Computed values

Ru(0001) (clean surface), surface Ru atom (bonded to 9 Ru, and to N of the adsorbate; 0.1 Å above the adsorbate-free surface's top heavy atom) beside reacted SiMe3(NHSiMe3) (split into C5H16NSi2 (on Ru) and CH3 (on Ru)), adsorbed at an areal density of 0.99/nm²
functional: r2SCAN on r2SCAN+rVV10 geometries
remark: other products may be lower
ground-state q_Bader(Ru): 0.07 e
net Bader charge of the core-ionized ruthenium atom, core-hole charge included: -0.21 e